First-principles data

- baddeleyite-type hafnium oxide, niobium atom occupying a hafnium lattice site neighboring a barium atom occupying a hafnium lattice site, charge -2, spin 1/2, about C1 symmetry, nucleus: Hf with 7 O at 2.05 to 2.25 Å, 3.49 Å from the atom with the most spin: DD-PBE0 on HSE06 geometries (remark: hardly checked against measurements for such a metal; the isotropic part lacks core polarization) Hf-177 isotropic HFCC 7.36 MHz, ¹⁷⁷Hf dipolar HFC A_dip (A∥ = A_iso + 2A_dip) 0.30 MHz